PBEsol run on Sc5IrGa2 (space group I4/mmm, #139), using the Ti5IrGa2 cell parameters finished: compression modulus = 159 GPa
MACE-MPA-0 (machine-learned potential) run on CoPd7Si2 (space group I4/mmm, #139) finished: compression modulus = 150 GPa
r²SCAN+D3(BJ) run on TiSe2 (space group R-3m, #166) finished: compression modulus = 37 GPa
r2SCAN run on RuCu4Al5 (space group C2/m, #12) finished: compression modulus = 135 GPa
HSE06 run on MoAl5 (space group R32, #155) finished: compression modulus = 129 GPa
MACE-MPA-0 (machine-learned potential) run on Ti5Ga (space group Cmmm), on the lattice of Ti5Sn finished: compression modulus = 89 GPa
r2SCAN run on Ti2FeIr2PdZn2 (space group P-4m2, #115) finished: compression modulus = 215 GPa
r2SCAN run on GdCoC2 (space group Cc, #9) finished: compression modulus = 178 GPa
r2SCAN run on LaRhH6 (space group R-3m, #166) finished: compression modulus = 70 GPa
r2SCAN run on Cu3Ag6In2 (space group C2/m, #12) finished: compression modulus = 105 GPa
PET-OMat-S (machine-learned potential) run on full-Heusler TiFe2Sn finished: compression modulus = 174 GPa
PET-OMat-S (machine-learned potential) run on Co2NiIn2 (space group R3m) finished: compression modulus = 115 GPa
PBEsol run on K2CdTiO4 (space group I-4) finished: compression modulus = 44 GPa
PET-OMat-S (machine-learned potential) run on La2FeGe4 (space group Amm2, #38) finished: compression modulus = 69 GPa
r2SCAN run on Ti2BiAs (space group R-3m, #166), using the Zr2BiAs cell parameters finished: compression modulus = 48 GPa
MACE-MPA-0 (machine-learned potential) run on CaCoNiGe2 (space group P42/mmc) finished: compression modulus = 91 GPa
r2SCAN run on Ti2Au2AlGa (space group P-4m2) finished: compression modulus = 131 GPa
SevenNet-0 (machine-learned potential) run on Hf2Pd3Ag (space group P4mm, #99) finished: compression modulus = 151 GPa
PBEsol run on Ag2SnTiTe4 (space group Fmm2, #42) finished: compression modulus = 32 GPa
PBEsol run on Hf4BP3 (space group Pm-3m, #221) finished: compression modulus = 164 GPa
PBEsol run on Li2KAsI6 (space group R-3, #148) finished: compression modulus = 11 GPa
r2SCAN run on NaCd2AlTe4 (space group I-42m) finished: compression modulus = 34 GPa
PBEsol run on Zn5SeTe4 (space group I-4) finished: compression modulus = 53 GPa
PET-OMAD-S (machine-learned potential) run on Ga6N3PAs2 (space group P3m1, #156) finished: compression modulus = 98 GPa